Simulation summary

According to DD-RSH-CAM, an antimony atom occupying a selenium lattice site in MgZn7Se8 [F-43m] (ordered alloy, 16e Wyckoff site, 4-fold Zn coordination, average bond length 2.47 Å) has a distance between Sb and its nearest neighbor Se in the +3 charge state of 2.65 Å, a displacement of Sb from the lattice site in charge state +3 of 1.25 Å, a distance between Sb and its nearest neighbor Zn in the +2 charge state of 2.65 Å, a displacement of Sb from the lattice site in charge state +2 of 0.75 Å, a distance between Sb and its nearest neighbor Zn in the +1 charge state of 2.60 Å and a displacement of Sb from the lattice site in charge state +1 of 0.08 Å.